SevenNet-0 (machine-learned potential) run on PdNi3Si4 [No. 107] finished: atomic volume = 12.3 Å³/atom
DFT-PBEsol run on Na3LaAs2 [C2/m] finished: atomic volume = 23.6 Å³/atom
DFT-r2SCAN run on Mg2AuAg [Fm-3m] finished: atomic volume = 17.6 Å³/atom
DFT-r2SCAN run on Al2GaIn3P6 [No. 8] finished: atomic volume = 22.9 Å³/atom